First-principles data

r2SCAN ΔSCF on r2SCAN+rVV10 geometries predicts that a surface Zr atom (bonded to H and 6 O; 1.3 Å below the adsorbate-free surface's top heavy atom) beside reacted SiHMe3 (split into C3H9Si (on O) and H (on Zr)) on bare ($\bar{1}$11) surface of monoclinic ZrO$_{2}$ (coverage 0.75 per nm²) (remark: its lab check passed, but had no case like this; other products may be lower; less sure for a transition metal in a compound) has a Zr 3d5/2 CLS relative to the substrate component of -0.31 eV, a Zr 3d5/2 core-level shift excluding final-state screening, relative to the same line of the substrate of -0.27 eV and a Zr 3d5/2 core-level shift from the substrate line (final-state part only) of -0.04 eV.